Computed values

| Formula | Space group | Case | Method | Remark | Result |
|---|---|---|---|---|---|
| 3C-SiC | - | native silicon interstitial (Si_i), 3C polytype, charge +2, spin 1, about C3v symmetry, nucleus: Si with 4 C at 1.82 to 2.01 Å and 1 Si at 2.38 Å, 2.38 Å from the atom with the most spin, mean of 3 alike | DFT-HSE06 | the ground state is unsure; the cell is far too small for this state | integrated spin magnetization in the atom's Voronoi volume 0.035 electrons; local s-channel spin population (PAW-sphere projection) 0.001 electrons; p-orbital spin population in the atom's PAW sphere 0.005 electrons; d-projected spin magnetization within the atom's PAW sphere 0.006 electrons |
| amorphous multicomponent oxide with In, Ga and Zn cations in a mole ratio of 1:1:4 | - | Zn atom (bonded to 4 O; 2.81 Å from the defect) at an O vacancy holding one H (charge +1; as H on metal; the missing O was bonded to 1 Ga and 2 Zn; nearest metals Ga at 1.8 Å, Zn at 2.1 Å, Zn at 2.8 Å, Zn at 3.2 Å and Zn at 3.3 Å) | DFT-r2SCAN | such values missed their lab check; a learned potential made the glass | ⁶⁷Zn quadrupole coupling constant (C_Q) -31.9 MHz; asymmetry parameter η of the electric field gradient tensor 0.76 |
| NiF2(110) | - | reaction Ni* + 2 F* + H(Me2amd)(g) → Ni vacancy + NiF(Me2amd)(g) + HF(g) (Me2amd = N,N'-dimethylacetamidinate) at a top Ni atom (originally bonded to 5 F), 1.20 nm² cell | RPBE//r2SCAN+rVV10 | r2SCAN+rVV10 missed its lab check on which materials etch | overall reaction energy per atom removed 2.42 eV |
| Al3Ir | P63/mmc | free-standing 0.43 nm diameter [2-1-10] nanowire, 4 atoms per repeat, as Al3Ir | PBEsol on rescaled r2SCAN geometries | run without spin, though it may be magnetic | N(E_F) 0.760 states/(eV atom) |